## Hg2Sn2AsSb3 in Amm2
PBEsol+D3(BJ) results
average DOS within approximately ±0.4 eV of the Fermi level: 0.257 states/eV per atom